## CuIn₄AlO₈ (space group F4̄3m, No. 216), neutral vacant O site (Va_{O}) (next to 1 Al), pure-element reservoirs, 28-atom supercell
DFT-r2SCAN results
formation energy: 4.2 eV